DFT results

compound; space group; case; theory; remark; result
Al4N3P; Amm2; -; vdW-DF2; doubtful: so small a gap may close between the k-points; calculated band gap 0.07 eV
BVS4; #65; external pressure of 15 GPa; DFT (PBEsol); -; "density of states within about 0.2 eV of the Fermi level 0.461 states/eV per atom; largest spin moment on one atom 0.092 μB; spin polarisation near the Fermi level 10.21 %"